crystal, symmetry, case, method, median speed (heat carriers along the worst direction) [km/s], median lifetime (heat carriers along the worst direction) [ps]
FeSbO4, "Cmmm, orthorhombic", 600 K, r2SCAN+U, 2.7, 5.6